Calculations on Ca2 Ge7 O16 (P-4b2) (T = 300 K) with DFT (r2SCAN) yield a phonon frequency at 50% of cumulative κ_lat (grain size 100 nm) of 88 cm-1 and a phonon frequency at 90% of cumulative κ_lat (grain size 100 nm) of 281 cm-1.

Calculations on SiSe2 (P21/c) (at 300 K) with r2SCAN+rVV10 yield a phonon frequency at 50% of cumulative κ_lat (grain size 100 nm) of 36 cm-1 and a phonon frequency at 90% of cumulative κ_lat (grain size 100 nm) of 161 cm-1.

Calculations on Mn1 O8 Se2 Sr1 (R-3) (T = 300 K) with r2SCAN+U yield a phonon frequency at 50% of cumulative κ_lat (grain size 100 nm) of 58 cm-1 and a phonon frequency at 90% of cumulative κ_lat (grain size 100 nm) of 234 cm-1.

Calculations on L21 Ru2ZrSn (T = 600 K) with DFT (r2SCAN) yield a phonon frequency at 50% of cumulative κ_lat (grain size 100 nm) of 136 cm-1 and a phonon frequency at 90% of cumulative κ_lat (grain size 100 nm) of 197 cm-1.

With DFT (r2SCAN), we obtain for Li5ReN4 (Pmmn) (at 600 K) a phonon frequency at 50% of cumulative κ_lat (grain size 100 nm) of 75 cm-1 and a phonon frequency at 90% of cumulative κ_lat (grain size 100 nm) of 277 cm-1.

Calculations on Ba1 Mg1 S2 (Pmmn) (T = 600 K) with r2SCAN+rVV10 yield a phonon frequency at 50% of cumulative κ_lat (grain size 100 nm) of 74 cm-1 and a phonon frequency at 90% of cumulative κ_lat (grain size 100 nm) of 271 cm-1.

With DFT (r2SCAN), we obtain for As1 P1 Sn1 Zn1 (Cc) (T = 300 K) a phonon frequency at 50% of cumulative κ_lat (grain size 100 nm) of 62 cm-1 and a phonon frequency at 90% of cumulative κ_lat (grain size 100 nm) of 122 cm-1.

Calculations on Al2 Mg1 S4 (R-3m) (T = 600 K) with r2SCAN+rVV10 yield a phonon frequency at 50% of cumulative κ_lat (grain size 100 nm) of 110 cm-1 and a phonon frequency at 90% of cumulative κ_lat (grain size 100 nm) of 190 cm-1.

With DFT (r2SCAN), we obtain for As1 Co1 Zr1 (F-43m) (T = 300 K) a phonon frequency at 50% of cumulative κ_lat (grain size 100 nm) of 142 cm-1 and a phonon frequency at 90% of cumulative κ_lat (grain size 100 nm) of 211 cm-1.

Calculations on Cr1 Na1 Se2 (R-3m) (T = 300 K) with DFT (r2SCAN) yield a phonon frequency at 50% of cumulative κ_lat (grain size 100 nm) of 95 cm-1 and a phonon frequency at 90% of cumulative κ_lat (grain size 100 nm) of 161 cm-1.

Calculations on La1 O3 Rh1 (Pnma) (T = 300 K) with DFT (r2SCAN) yield a phonon frequency at 50% of cumulative κ_lat (grain size 100 nm) of 80 cm-1 and a phonon frequency at 90% of cumulative κ_lat (grain size 100 nm) of 225 cm-1.

Calculations on Bi2 Ce1 Li3 (P-3m1) (T = 600 K) with DFT (r2SCAN) yield a phonon frequency at 50% of cumulative κ_lat (grain size 100 nm) of 43 cm-1 and a phonon frequency at 90% of cumulative κ_lat (grain size 100 nm) of 74 cm-1.

Calculations on Ga1 O6 Sb1 Zr1 (P42nm) (T = 600 K) with DFT (r2SCAN) yield a phonon frequency at 50% of cumulative κ_lat (grain size 100 nm) of 98 cm-1 and a phonon frequency at 90% of cumulative κ_lat (grain size 100 nm) of 264 cm-1.

Calculations on TaMnFeGe (F-43m) (at 300 K) with DFT (r2SCAN) yield a phonon frequency at 50% of cumulative κ_lat (grain size 100 nm) of 119 cm-1 and a phonon frequency at 90% of cumulative κ_lat (grain size 100 nm) of 244 cm-1.

With r2SCAN+rVV10, we obtain for Cs2 Mn1 Se4 Ti1 (Fddd) (T = 300 K) a phonon frequency at 50% of cumulative κ_lat (grain size 100 nm) of 39 cm-1 and a phonon frequency at 90% of cumulative κ_lat (grain size 100 nm) of 137 cm-1.

With DFT (r2SCAN), we obtain for Bi1 Ru1 S1 (P21/c) (T = 300 K) a phonon frequency at 50% of cumulative κ_lat (grain size 100 nm) of 62 cm-1 and a phonon frequency at 90% of cumulative κ_lat (grain size 100 nm) of 112 cm-1.